Simulation summary

Rb2Sn2S3 [I213] was studied in r2SCAN+rVV10, where its heat of formation equals -0.91 eV per atom.
CsAuAsSe3 [No. 12] was studied in r2SCAN+rVV10, where its heat of formation equals -0.51 eV per atom.
Tl2Mn3S4 [Ibam] was studied in r2SCAN+rVV10, where its heat of formation equals -0.88 eV per atom.
Mn2Rh4PtAlB2 [No. 26] was studied in r²SCAN, where its heat of formation equals -0.66 eV per atom.
Within r²SCAN, Fe7Co9 [No. 221] is found to have a heat of formation of -0.18 eV per atom.
Within r²SCAN, LiP [Pna21] is found to have a heat of formation of -0.54 eV per atom.
Nb2Co2GeSi [No. 160] was studied in r²SCAN, where its heat of formation equals -0.57 eV per atom.
Within GGA-PBE, YbClF [No. 129] is found to have a heat of formation of -2.98 eV per atom.
Within GGA-PBE, KAgF4 [P4/mmm] is found to have a heat of formation of -1.71 eV per atom.
Y3NiAl2Si3 [No. 38] was studied in r²SCAN, where its heat of formation equals -0.71 eV per atom.
ThMn2Ga2 [No. 139] was studied in r²SCAN, where its heat of formation equals -0.47 eV per atom.
Within GGA-PBE, TiTaAlB6 [P-6m2] is found to have a heat of formation of -0.58 eV per atom.
NaV2HO2 [No. 164] was studied in r²SCAN, where its heat of formation equals -1.68 eV per atom.
Within r²SCAN, GdTh2B6C3 [P6/mmm] is found to have a heat of formation of -0.60 eV per atom.
Within r²SCAN, MgSc2Cl6 [No. 43] is found to have a heat of formation of -2.13 eV per atom.
Within GGA-PBE, LuIr2 [No. 194] is found to have a heat of formation of -0.81 eV per atom.
Within r²SCAN, RuNbO4 [No. 109] is found to have a heat of formation of -2.12 eV per atom.
Within GGA-PBE, lutetium oxyselenide [No. 164] is found to have a heat of formation of -3.01 eV per atom.
Within r²SCAN, Li5Mn3P4 [No. 50] is found to have a heat of formation of -0.74 eV per atom.
Na2H(OH) [Pnma] was studied in GGA-PBE, where its heat of formation equals -0.85 eV per atom.
Within r²SCAN, V3AsN [Cmcm] is found to have a heat of formation of -0.86 eV per atom.
Within r²SCAN, Heusler ThAu2In is found to have a heat of formation of -0.70 eV per atom.
Fe2UO6 [P42/mnm] was studied in r²SCAN, where its heat of formation equals -2.35 eV per atom.
Within HSE06, RbK2Ag3Sb2 [R-3m] is found to have a heat of formation of -0.42 eV per atom.